DFT results

[r2SCAN meta-GGA] orthorhombic Ga1 La1 Zn1 (No. 62): formation energy = -0.62 eV per atom